First-principles data

Calculations on Zn substitutional for Cu at the θ-CuAl2 (211) twin boundary (one solute per 0.74 nm² of GB, occupying the Cu site that is most compressed) with DFT (r2SCAN) (remark: not checked against measurements) yield a segregation energy relative to a substitutional site in bulk CuAl2 (negative = favorable segregation) of 0.03 eV.